Computed values

Task: estimate the HSE06 result for an arsenic-on-oxygen substitution (AsO) (site 3 of 3) in orthorhombic ClO4PSn2 (Ama2) (1 out of 24).
Answer: calculated widest gap near the Fermi level 1.652 eV, calculated gap between filled and empty levels 1.232 eV, net spin moment of the cell 1 μB and largest spin moment on one atom 0.317 μB